Calculations on K2Sb2STe3 (space group P1, triclinic) with PET-OMat-S (machine-learned potential) yield a shear modulus (Hill average) of 5.59 GPa, a Young's modulus (Hill average) of 14.35 GPa, a highest zone-centre vibration of the computed cell of 322.0 cm⁻¹, a Poisson's ratio (Hill average) of 0.283, a longitudinal speed of sound in a polycrystal of 2.189 km/s and a transverse speed of sound in a polycrystal of 1.205 km/s.
With PET-MAD-S 1.6 (machine-learned potential), we obtain for Pb3GeTe12 (space group I4/mmm) a shear modulus (Hill average) of 10.69 GPa, a Young's modulus (Hill average) of 29.56 GPa, a highest zone-centre vibration of the computed cell of 119.3 cm⁻¹ and a Poisson's ratio (Hill average) of 0.383.
Calculations on Te5S (space group P1) with PET-OMAD-S+D3(BJ) (machine-learned potential) yield a shear modulus (Hill average) of 14.75 GPa, a Young's modulus (Hill average) of 39.69 GPa, a highest zone-centre vibration of the computed cell of 189.3 cm⁻¹ and a Poisson's ratio (Hill average) of 0.345.
Calculations on Ca4H2F2BrCl3 (space group Fmm2, orthorhombic) with rVV10 yield a shear modulus (Hill average) of 23.24 GPa, a Young's modulus (Hill average) of 59.16 GPa, a highest zone-centre vibration of the computed cell of 1004 cm⁻¹, an energy of mixing from Ca2HFBr2 and Ca2HFCl2 in the P-4m2 structure of 7.553 meV/atom and a Poisson's ratio (Hill average) of 0.273.